First-principles data

Calculations on RbMnF₄ (No. 127) with r²SCAN+U yield a net magnetic moment of 0.67 μB/atom.